DFT results

[ωB97X-D3(BJ)] encounter complex in the gas-phase protolytic reaction of MoO2Br2 with CH3OH yielding MoO2(CH3O)Br and HBr, total electron spin 0: ΔS with respect to the free reactants at 298 K and 1 bar = -152.1 J/(mol K), total Hirshfeld charge of the reactant 1 fragment = -0.14 e
[r2SCAN+rVV10] TiN(100) (clean surface), reaction [C6H5S]* + Ru(EtCp)2 → EtCp* + [C6H5S]Ru(EtCp) (Ru(EtCp)2 = bis(ethylcyclopentadienyl)ruthenium) at a full inhibitor layer of benzenethiol (bound by PhSH → C6H5S* + ½ H2; 2.8 per nm²), 1.78 nm² surface unit cell (remark: not checked against measurements; from a constrained structure, not a true saddle; the constraint may raise the top; the products lie above the transition state): transition-state energy referenced to the reactants at infinite separation = 1.99 eV